SnGaSb (P-3m1, trigonal), ε_[1-100] = +3%, uniaxial; r2SCAN; lowest optical phonon frequency at Γ (imaginary shown as negative): 31.75 cm-1
CoAsO4 (C2/m, monoclinic), pressurized to 4 GPa; HSE06+D3(BJ); calculated energy band gap: 4.27 eV
PdPtMg2 (P4/mmm, tetragonal); r2SCAN+rVV10; average volume per atom: 15.4 Å³/atom
SnSrBa (F-43m, cubic); LDA; B0: 26 GPa
AuTa4 (I4/m, tetragonal); RPA@r2SCAN; E_f: 0.00 eV per atom
ordered TiTa0.5Nb0.5Cu4 (C2/m, monoclinic), biaxial ε∥ = +2%, (010) plane; PET-OMAD-S (machine-learned potential) (remark: without LO-TO splitting); ω_max(Γ): 304 cm-1
stannite-type HgCu2SiTe4, biaxial ε∥ = +3%, (110) plane; PBEsol; calculated energy band gap: 0.00 eV
ZrScLu2P4 (P2/m, monoclinic); r2SCAN; density: 6.435 g/cm^3; ⟨dNN⟩: 2.683 Å; lattice parameter a: 6.609 Å; unit-cell edge length b: 3.812 Å; length of lattice vector c: 6.621 Å; cell angle beta (conventional cell): 109.3 °
KLaPbSeTe2 (Cmcm, orthorhombic); vdW-DF-cx; hole eff. mass (directional harmonic avg.): 0.656 m0
Mg4IrCu (I422), at 5 GPa; vdW-DF3-opt2; near-Fermi-level density of states (DOS, window half-width ≈ 0.2 eV): 0.225 states/eV per atom
Au2HPS4 (P1, triclinic), constrained to the Ag2HPS4 lattice; PBEsol; ⟨dNN⟩: 1.956 Å; Au-site bond length averaged over the 4 nearest neighbours: 2.641 Å
Pb2La (I41/amd, tetragonal); MACE-MPA-0 (machine-learned potential); E_f: -0.29 eV per atom; vs experimental value: Pb2La (phase not stated): formation enthalpy -180.8 kJ/mol (direct isoperibol calorimetry)